α-cristobalite SiO2(101) with 4.9 single silanols per nm², band of the O-H stretch of hydrogen-bonded OH bonded to Si (the higher in wavenumber of 2 such; one mode per cell) at the reacting site after the step O-SiMe3* + SiH2(NEt2)2 → O-SiH2(NEt2)* + SiMe3(NEt2) (earlier: SiMe3(NMe2) binds at O-H and loses NMe2 as HNMe2), 1.6 nm² cell; rev-vdW-DF2 (remark: not checked against measurements; the product may have lower forms); infrared intensity I⊥ (per cell, field perpendicular to the surface plane) 19 km/mol